DFT results

[DFT-PBEsol] Pu₂Ni₂Sn in P4/mbm (remark: not the ground state): a-axis length = 7.039 Å, unit-cell edge length c = 3.789 Å, theoretical density = 12.81 g/cm^3, average nearest-neighbor distance = 2.650 Å, min. internuclear distance = 2.473 Å
[r²SCAN+D3(BJ)] HfZr₂S₄Se₂ in P3̄m1, neutral selenium vacancy (V_Se), 63 atoms per supercell: computed energy of the lowest unoccupied state relative to the highest occupied state = 0.000 eV
[rVV10] FeNiTe in P3̄m1: D(E) averaged from about 0.2 eV below to about 0.2 eV above EF = 0.744 states/eV per atom, DOS spin polarization near EF = -9.74 %, atomic orbital magnetic moment (most magnetic element) = 0.051 μ_B, Hill-averaged shear modulus GH = 21.98 GPa, Hill-averaged Young's modulus = 58.20 GPa, C11 = 143.4 GPa
[DFT (r2SCAN)] MgSnSb in P1, neutral magnesium-on-tin antisite (Mg_Sn) (site 2 of 2), 24-atom supercell, referenced to the pure elements (remark: doubtful): E_f = 0.28 eV